Calculated properties

Within transition-state theory on PBEsol with r2SCAN+rVV10's prefactor, a single indium adatom at an A-type step, with its square microfacet, on Zn(0001) (remark: the same calculation in r2SCAN+rVV10 missed its lab check on barriers; only a scale, as the barrier is under 3 kT) is found to have an edge-diffusion jump rate per path along the base of the step at 25 °C of 7.6e+10 s⁻¹, an edge-diffusion jump rate per path along the base of the step at 100 °C of 1.3e+11 s⁻¹, an edge-diffusion jump rate per path along the base of the step at 250 °C of 2.5e+11 s⁻¹ and an edge-diffusion jump rate per path along the base of the step at 400 °C of 3.6e+11 s⁻¹.
Within transition-state theory on RPBE with PBEsol's prefactor, Sb/Pt(111) (single adatom, B step, triangular microfacet) (remark: the same calculation in r2SCAN+rVV10 missed its lab check on barriers; the program warned about an electronic state) is found to have an edge-diffusion jump rate per path along the base of the step at 25 °C of 10000 s⁻¹, an edge-diffusion jump rate per path along the base of the step at 100 °C of 450000 s⁻¹, an edge-diffusion jump rate per path along the base of the step at 250 °C of 3.3e+07 s⁻¹ and an edge-diffusion jump rate per path along the base of the step at 400 °C of 3.6e+08 s⁻¹.
Within transition-state theory on RPBE with r2SCAN+rVV10's prefactor, a single In adatom at a close-packed step of Cu(100) (remark: the same calculation in r2SCAN+rVV10 missed its lab check on barriers; only a scale, as the barrier is under 3 kT) is found to have an edge-diffusion jump rate per path along the base of the step at 250 °C of 1.3e+11 s⁻¹ and an edge-diffusion jump rate per path along the base of the step at 400 °C of 2.3e+11 s⁻¹.
Within transition-state theory on RPBE, a single tin adatom at an A-type step, with its square microfacet, on Co(0001) (remark: the same calculation in r2SCAN+rVV10 missed its lab check on barriers) is found to have an edge-diffusion jump rate per path along the base of the step at 25 °C of 3.1e+08 s⁻¹, an edge-diffusion jump rate per path along the base of the step at 100 °C of 1.7e+09 s⁻¹, an edge-diffusion jump rate per path along the base of the step at 250 °C of 1.3e+10 s⁻¹ and an edge-diffusion jump rate per path along the base of the step at 400 °C of 3.8e+10 s⁻¹.
a single tantalum adatom at a close-packed step of Ir(100) was studied in transition-state theory on PBEsol with r2SCAN+rVV10's prefactor (remark: the same calculation in r2SCAN+rVV10 missed its lab check on barriers), where its edge-diffusion jump rate per path along the base of the step at 25 °C equals 1.7e-05 s⁻¹, its edge-diffusion jump rate per path along the base of the step at 100 °C equals 0.050 s⁻¹, its edge-diffusion jump rate per path along the base of the step at 250 °C equals 460 s⁻¹ and its edge-diffusion jump rate per path along the base of the step at 400 °C equals 72000 s⁻¹.
a single rhodium adatom at a close-packed step of Ni(100) was studied in transition-state theory on r2SCAN+rVV10 with RPBE's prefactor (remark: this method missed its lab check on barriers), where its edge-diffusion jump rate per path along the base of the step at 25 °C equals 1200 s⁻¹, its edge-diffusion jump rate per path along the base of the step at 100 °C equals 96000 s⁻¹, its edge-diffusion jump rate per path along the base of the step at 250 °C equals 1.4e+07 s⁻¹ and its edge-diffusion jump rate per path along the base of the step at 400 °C equals 2.2e+08 s⁻¹.
a single antimony adatom at an A-type step, with its square microfacet, on Au(111) was studied in transition-state theory on PBEsol with r2SCAN+rVV10's prefactor (remark: the same calculation in r2SCAN+rVV10 missed its lab check on barriers), where its edge-diffusion jump rate per path along the base of the step at 25 °C equals 55 s⁻¹, its edge-diffusion jump rate per path along the base of the step at 100 °C equals 7900 s⁻¹, its edge-diffusion jump rate per path along the base of the step at 250 °C equals 2.3e+06 s⁻¹ and its edge-diffusion jump rate per path along the base of the step at 400 °C equals 5.2e+07 s⁻¹.
Within transition-state theory on RPBE with PBEsol's prefactor, Ag/Rh(111) (single adatom, B step, triangular microfacet) (remark: the same calculation in r2SCAN+rVV10 missed its lab check on barriers) is found to have an edge-diffusion jump rate per path along the base of the step at 25 °C of 3.7e+06 s⁻¹, an edge-diffusion jump rate per path along the base of the step at 100 °C of 5.2e+07 s⁻¹, an edge-diffusion jump rate per path along the base of the step at 250 °C of 1.1e+09 s⁻¹ and an edge-diffusion jump rate per path along the base of the step at 400 °C of 5.6e+09 s⁻¹.
a single Ni adatom at a close-packed step of Nb(110) was studied in transition-state theory on r2SCAN+rVV10 with PBEsol's prefactor (remark: this method missed its lab check on barriers; the program warned about an electronic state; the slab's magnetism may be an artefact), where its edge-diffusion jump rate per path along the base of the step at 25 °C equals 170000 s⁻¹, its edge-diffusion jump rate per path along the base of the step at 100 °C equals 4.9e+06 s⁻¹, its edge-diffusion jump rate per path along the base of the step at 250 °C equals 2.2e+08 s⁻¹ and its edge-diffusion jump rate per path along the base of the step at 400 °C equals 1.8e+09 s⁻¹.
Within transition-state theory on PBEsol with r2SCAN+rVV10's prefactor, a single Mo adatom at a close-packed step of Ag(100) (remark: the same calculation in r2SCAN+rVV10 missed its lab check on barriers; the adatom is metastable, as it's lower once it enters or rearranges the surface) is found to have an edge-diffusion jump rate per path along the base of the step at 25 °C of 610000 s⁻¹, an edge-diffusion jump rate per path along the base of the step at 100 °C of 1.3e+07 s⁻¹, an edge-diffusion jump rate per path along the base of the step at 250 °C of 4.2e+08 s⁻¹ and an edge-diffusion jump rate per path along the base of the step at 400 °C of 2.9e+09 s⁻¹.
Au/Mg(0001) (single adatom, B step, triangular microfacet) was studied in transition-state theory on r2SCAN+rVV10 (remark: this method missed its lab check on barriers; the adatom is metastable, as it's lower once it enters or rearranges the surface), where its edge-diffusion jump rate per path along the base of the step at 25 °C equals 3.1e+06 s⁻¹, its edge-diffusion jump rate per path along the base of the step at 100 °C equals 4.2e+07 s⁻¹, its edge-diffusion jump rate per path along the base of the step at 250 °C equals 8.4e+08 s⁻¹ and its edge-diffusion jump rate per path along the base of the step at 400 °C equals 4.4e+09 s⁻¹.
Within transition-state theory on PBEsol, a single Mg adatom at a B step (with a triangular microfacet) of Ru(0001) (remark: the same calculation in r2SCAN+rVV10 missed its lab check on barriers) is found to have an edge-diffusion jump rate per path along the base of the step at 25 °C of 4.9e+07 s⁻¹, an edge-diffusion jump rate per path along the base of the step at 100 °C of 4.4e+08 s⁻¹, an edge-diffusion jump rate per path along the base of the step at 250 °C of 5.5e+09 s⁻¹ and an edge-diffusion jump rate per path along the base of the step at 400 °C of 2.2e+10 s⁻¹.
Within transition-state theory on RPBE with PBEsol's prefactor, Pd/Hf(0001) (single adatom, B step, triangular microfacet) (remark: the same calculation in r2SCAN+rVV10 missed its lab check on barriers; the program warned about an electronic state) is found to have an edge-diffusion jump rate per path along the base of the step at 25 °C of 4.7e+09 s⁻¹, an edge-diffusion jump rate per path along the base of the step at 100 °C of 1.4e+10 s⁻¹ and an edge-diffusion jump rate per path along the base of the step at 250 °C of 5e+10 s⁻¹.
Within transition-state theory on RPBE with PBEsol's prefactor, a single manganese adatom at a close-packed step of Ta(110) (remark: the same calculation in r2SCAN+rVV10 missed its lab check on barriers; functionals disagree on its spin) is found to have an edge-diffusion jump rate per path along the base of the step at 25 °C of 6.7e+06 s⁻¹, an edge-diffusion jump rate per path along the base of the step at 100 °C of 9.4e+07 s⁻¹, an edge-diffusion jump rate per path along the base of the step at 250 °C of 1.9e+09 s⁻¹ and an edge-diffusion jump rate per path along the base of the step at 400 °C of 1e+10 s⁻¹.
a single hafnium adatom at a close-packed step of V(110) was studied in transition-state theory on PBEsol (remark: the same calculation in r2SCAN+rVV10 missed its lab check on barriers), where its edge-diffusion jump rate per path along the base of the step at 25 °C equals 4.4e+08 s⁻¹, its edge-diffusion jump rate per path along the base of the step at 100 °C equals 2.3e+09 s⁻¹, its edge-diffusion jump rate per path along the base of the step at 250 °C equals 1.5e+10 s⁻¹ and its edge-diffusion jump rate per path along the base of the step at 400 °C equals 4.3e+10 s⁻¹.
Within transition-state theory on r2SCAN+rVV10, a single Zr adatom at a B step (with a triangular microfacet) of Al(111) (remark: this method missed its lab check on barriers; the adatom is metastable, as it's lower once it enters or rearranges the surface; the prefactor is assumed, and may be tenfold off) is found to have an edge-diffusion jump rate per path along the base of the step at 25 °C of 1.1e+09 s⁻¹, an edge-diffusion jump rate per path along the base of the step at 100 °C of 5.1e+09 s⁻¹, an edge-diffusion jump rate per path along the base of the step at 250 °C of 2.8e+10 s⁻¹ and an edge-diffusion jump rate per path along the base of the step at 400 °C of 7.3e+10 s⁻¹.